CH<sub>3</sub>CH<sub>2</sub>OH* → CH<sub>2</sub>CH<sub>2</sub>OH* + H* on Ru(0001) precovered with 5.9 CH<sub>3</sub>/nm², slab area 1.02 × 10⁻¹⁴ cm² per cell by r2SCAN+rVV10//rev-vdW-DF2 (remark: the same calculation in rev-vdW-DF2 missed its lab check on clean surfaces' barriers) → activation barrier from the adsorbed reactant 0.73 eV, reverse activation barrier from the separately adsorbed products 1.00 eV, energy of the transition state relative to the gas-phase reactant 0.16 eV
AlHCl(ads) → AlCl(ads) + H(ads) on Al/Cu-terminated η2-CuAl(001) in the b < c < a axis setting by optB88-vdW//rev-vdW-DF2 (remark: the same calculation in rev-vdW-DF2 missed its lab check) → activation barrier from the adsorbed reactant 0.78 eV
reaction HfH(cyclo[CCHCHCHCH])Cp(NH)* → Hf(cyclo[CCHCHCHCH])Cp(NH)* + H* on Hf/N-terminated HfN(100) by optB88-vdW//rev-vdW-DF2 (remark: the same calculation in rev-vdW-DF2 missed its lab check) → activation barrier from the adsorbed reactant 0.68 eV
reaction Ir(EtCp)(chd)* → Ir(EtCp)* + chd* on Ir(111) precovered with 5.0 O per nm², 1.61 nm² cell, chd: 1,3-cyclohexadiene by RPBE//rev-vdW-DF2 (remark: an adsorbed state may be short-lived; the path may rise further; only an estimate, as no saddle converged; the reactant is unbound in this method, so this means little) → activation barrier from the adsorbed reactant 0.45 eV
reaction RuCl2(CO)3* → RuCl2(CO)2* + CO* on Ru/Si-terminated CsCl-type RuSi(110) precovered with 5.1 Cl per nm², slab area 0.97 × 10⁻¹⁴ cm² per cell by RPBE//rev-vdW-DF2 (remark: the surface itself rearranges; an adsorbed state may be short-lived; the saddle has no imaginary mode on a rigid slab; the layer rearranges into a higher form than its reference, and a lower one may exist; the reactant is unbound in this method, so this means little) → activation barrier from the adsorbed reactant 0.60 eV
reaction Al(N(CH<sub>3</sub>)<sub>2</sub>)2(EtCp)* → Al(N(CH<sub>3</sub>)<sub>2</sub>)(EtCp)* + N(CH<sub>3</sub>)<sub>2</sub>* on Al/Co-terminated CoAl(110) by optB88-vdW//rev-vdW-DF2 (remark: the same calculation in rev-vdW-DF2 missed its lab check; an adsorbate's ring lies on the surface, and has nearly left its metal) → activation barrier from the adsorbed reactant 0.99 eV
the reaction CNH* → CN* + H* on Al-terminated NiAl(100) by optB88-vdW//rev-vdW-DF2 (remark: the same calculation in rev-vdW-DF2 missed its lab check) → activation barrier from the adsorbed reactant 1.59 eV
SiH<sub>3</sub>Cl* dissociating into SiH<sub>3</sub>* and Cl* on Ni/Si-terminated NiSi (111) precovered with 1.9 1-dimethylamino-2-propoxide per square nanometre, 1.54 nm² cell, dmap: 1-dimethylamino-2-propoxide by r2SCAN+rVV10//rev-vdW-DF2 (remark: the same calculation in rev-vdW-DF2 missed its lab check on clean surfaces' barriers; the layer has a lower arrangement that the search missed; the barrier may be too low, as DFT didn't follow the whole path) → activation barrier from the adsorbed reactant 0.11 eV, reverse activation barrier from the separately adsorbed products 1.26 eV, energy of the transition state relative to the gas-phase reactant -0.74 eV